Simulation summary

When the aqueous half-reaction [CrO3F]⁻ + 2 H2O + 3 H⁺ + 3 e⁻ ⇌ [CrF(OH)3(H2O)2]⁻ is calculated with ωB97M-V/SMD//B3LYP-D4 with 12 explicit outer waters (remark: the method's mean absolute error on like measurements is 0.19 V), the standard-state reduction potential referenced to SHE is 1.51 V. We ran ωB97X-D3(BJ) on the gas-phase reaction HfCl4 + Si(NH2)4 → Hf(NH2)Cl3 + SiCl(NH2)3 (second reactant: a molecular model of an amino group; surface modeled: silicon nitride) (remark: another of the model's groups binds in the highest saddle, which may lie too low) and found that its S(TS) − S(separated reactants) at 298 K and 1 bar on the singlet spin surface is -194.3 J/(mol K) and its change in zero-point energy on going from the free reactants to the singlet transition state is 15.6 kJ mol⁻¹. We ran r2SCAN on ruthenium substituted for aluminum at the coincidence-site-lattice (CSL) interface of RuAl(110) and Ti(0001) (antisite coverage of one per 1.26 nm², surface unit cells matched 10:18, relative rotation 5.3°, -2.2% and -4.2% strain on Ti) (remark: not checked against measurements; an idealized interface, with no sites tried inside the Ti; a lower structure may exist; a lower, rearranged form isn't counted; the conductor would break within itself first) and found that its ΔE$_{seg}$ (free surface) for an antisite atom moving from a bulk RuAl substitutional site onto the RuAl fracture surface, negative if bound is -0.16 eV. When cyclo[CCCHCH(O)CHCH]* → cyclo[CCCCHCH(O)CH]* + H* on Mo(110) is calculated with RPBE//rev-vdW-DF2, the E$_{TS}$ − E$_{IS}$, with the adsorbed reactant as initial state is 1.49 eV. We ran LAK ΔSCF on r²SCAN geometries on an O atom (neighbours Zn at 1.91 Å (which has 4 O), In at 2.09 Å (5 O), In at 2.18 Å (6 O), In at 2.27 Å (6 O)) in amorphous form of InGaZnO$_4$ (quenched structure 4, no defects) (remark: not checked against measurements; a learned potential made the glass) and found that its core-electron binding energy shift ΔCEBE of O 1s from the O mean in the defect-free film is 0.17 eV. When Ir$_3$Ge$_7$ in Im$\bar{3}$m (at the r2SCAN equilibrium geometry) is calculated with LAK + Boltzmann transport with a constant relaxation time (remark: the same calculation in r2SCAN missed its lab check on Hall coefficients for a constant mean free path; its Fermi surface is small, so slight doping could change this greatly), the ordinary R$_H$ (295 K, B → 0) is 282 ×10⁻¹⁰ m³/C. We ran r²SCAN+rVV10 on the reaction 1/2 O2(g) → O(surface) on initially bare NiAl(110), after adsorbing 1.1 O per nm² (0.92 nm² cell) (remark: this method missed its lab check) and found that its integral reaction energy at this coverage, averaged from zero coverage is -3.28 eV. We ran r2SCAN on a vacant nitrogen site (VN) in c-BN (charge +1, atom: B with 3 N at 1.52 Å, 1.7 Å from the defect) (remark: the vacancy's electrons may be shared out unevenly) and found that its QTAIM atomic charge of B in the ground state is 1.88 e and its change in B Bader charge relative to the perfect crystal is -0.31 e. We ran PBEsol (partly with r²SCAN force constants) + T-matrix and Boltzmann transport on a substitutional hafnium atom (HfSi) in diamond cubic Si in Fd$\bar{3}$m (1 x 10^20 uncharged defects per cm³, hafnium relaxed away from the ideal site) (remark: the same calculation in r2SCAN missed its lab check; from a small supercell, whose images affect the defect strongly) and found that its reduction in lattice thermal conductivity at 300 K is 71 % and its thermal resistivity increment ΔW (300 K) is 19 m K/kW. When N on O's site next to P on Si's site in α-quartz SiO2 in P3221 (charge -1, spin 1/2, about C1 symmetry, nucleus: Si with 4 O at 1.61 to 1.62 Å, 3.03 Å from the atom with the most spin) is calculated with HSE06 (remark: this charge is never the stable one; the isotropic part lacks core polarization), the isotropic HFCC of ²⁹Si is -26.3 MHz and the b(²⁹Si) (A∥ = a + 2b) is -1.20 MHz. When the reaction MoCl* → Mo* + Cl* on Si-terminated tetragonal MoSi2(112) precovered with 7.3 Si per nm² (periodic surface cell of 1.24 square nanometres) is calculated with RPBE//rev-vdW-DF2 (remark: this method puts whole depositions too far uphill; the surface itself rearranges; the layer rearranges into a higher form than its reference, and a lower one may exist; the layer rearranges into a lower form than its reference; the search may have missed a lower arrangement of the layer; the products may have a lower form, or attract), the reaction energy relative to isolated adsorbed species, without coadsorbate interactions is 0.01 eV. When the gas-phase reaction Mg(NiPr2)2 → MgH(NiPr2) + iPrN=CMe2 is calculated with ωB97M(2)//PBE0-D3(BJ) (remark: not checked against measurements), the molar enthalpy of reaction, Δ_rH_m, at 298 K is 129.9 kJ mol⁻¹. We ran r2SCAN on carbon at an interstitial site (C$_\text{i}$) in Pd in Fm$\bar{3}$m (most favorable position, C 6-fold coordinated by Pd) (remark: run without spin, though r2SCAN would give the crystal moments; rough, from a coarse k-mesh) and found that its defect relaxation volume is 8.5 Å³. When a Si dangling bond (backed by three Si, a model of the Pb1 centre) (charge +1; 1.4 Å into the Si from the interface; nearest its centre are Si at 0.0 Å, Si at 2.3 Å and Si at 2.3 Å) in a stack of SiO$_2$/Si(001) (model 3) is calculated with PBEsol on HSE06 geometries (remark: atoms' shifts narrowly missed their lab check; one small model of the interface), the initial-state Si 2p binding-energy shift caused by the defect (mean over 2 atoms 3.9 Å from the defect's centre, the 3rd highest in value of 3 sorts there) is 0.28 eV, the initial-state contribution to the defect-induced Si 2p binding-energy shift ΔE$_B$ of an individual atom 3.9 Å from the defect center (algebraically 2nd highest of 3 distinct shifts at that distance) is 0.33 eV and the defect-induced chemical shift of the silicon 2p binding energy (initial state, one atom, highest value among 3 environments at 3.9 Å from the defect centre) is 0.41 eV. When the reaction PH3(g) → PH2* + H* (dissociative adsorption; PH2 goes to the Ga atom and H to the As atom) at two bonded surface atoms (bare Ga and bare As) on clean Al$_{0.5}$Ga$_{0.5}$As (110) (1.36 nm² simulation cell) is calculated with rev-vdW-DF2//r²SCAN+rVV10 (remark: r2SCAN+rVV10 missed its lab check on barriers; one random arrangement of the alloy), the activation energy from the adsorbed state is 1.37 eV, the transition-state energy relative to the separated reactants is 0.69 eV and the reverse activation energy is 1.08 eV. We ran ωB97X-D3(BJ) on gaseous Te(CF3)Cl⁺ (doublet, cation of: chloro(trifluoromethyl)tellurium) and found that its zero-point energy is 0.418 eV, its harmonic wavenumber of the lowest-frequency vibration is 28 cm^-1 and its harmonic wavenumber of the highest-frequency mode is 1281 cm^-1.